First-principles data

Crystal, Space group, Case, Method, Remark, Result
SrCaSe4, Imma, -, BEEF-vdW, doubtful: it includes the strain energy of another functional's geometry, formation energy per atom -1.25 eV per atom
Ni2Se3, R-3m, -, vdW-DF-cx, -, volume per atom 16.8 Å³/atom
PrLi2In, Fm-3m, -, r²SCAN, -, mean density of states in a window of roughly ±0.2 eV centred on EF 2.147 states/eV per atom; average electron speed at the Fermi level 0.530 10⁵ m/s; spin polarisation in the vicinity of the Fermi level 87.65 %; max. atomic spin moment ms 2.073 μB
Rb2Sb2SSe3, P1, -, PBEsol, -, calculated minimum direct band gap 1.433 eV
Ba₂BO₃Br, P321, -, HSE06, -, calculated minimum direct band gap 4.173 eV
VTaGe, Imma, -, r²SCAN, -, volume per atom 15.0 Å³/atom
CdAgCuSiSe₂Te₂, Aem2, -, WC, doubtful: the gap is so narrow that the bands may be crossed or inverted, calculated band gap 0.08 eV
RhHfLiGe, F4̄3m, -, TASK, doubtful, effective mass of electrons 0.63 m_0
ZnSnPb₂Se₄, Pm, -, r²SCAN, -, hole conductivity effective mass (directional harmonic mean) 0.326 m_0
CuCNSe, P6₃mc, -, PBEsol, -, optical constant n at 193 nm 1.990; absorption index k at 193 nm 0.897; long-wavelength refractive index n∞ averaged over polarisation directions 2.237
Sc4CoAg3, P4/mmm, +2.4% uniaxial strain along [001], PBEsol, -, mean density of states in a window of roughly ±0.2 eV centred on EF 0.874 states/eV per atom; spin polarisation in the vicinity of the Fermi level -2.76 %; max. atomic spin moment ms 0.625 μB; magnetocrystalline anisotropy per atom (positive favours an easy axis over an easy plane) -0.003 meV/atom; uniaxial magnetocrystalline anisotropy constant Ku (positive for easy axis) -0.028 MJ/m³; orbital part of the moment on the most strongly magnetic element 0.037 μB
AuPt₄U, F4̄3m, -, PBEsol, -, net magnetic moment μ 0.22 μB per atom
BeHgGeSe4, I-4, -, PET-OMAD-S (machine-learned potential), -, B0 42 GPa
Ti₃SSe₃Te₂, P3m1, -, rev-vdW-DF2, -, formation energy per atom -1.06 eV per atom
InCuCo₄, F4̄3m, -, HSE06, -, net magnetic moment μ 1.12 μB per atom
C₇H₄Cl₂O, P2₁, -, CHGNet 0.3.0+D3(BJ) (machine-learned potential), without LO-TO splitting, ω_max(Γ) 3234 cm^-1